Simulation summary

Cu6GaSn [P-6m2]
functional: r2SCAN
atomic volume: 13.1 A^3/atom

monoclinic Ir₃Mn [#12]
functional: r2SCAN
Vzz(Mn): 1.65 ×10²¹ V/m²
(Vxx − Vyy)/Vzz at the Mn site: 0.42
size of the Mn NMR quadrupolar coupling CQ: 13.2 MHz
highest Mn NQR frequency: 3.82 MHz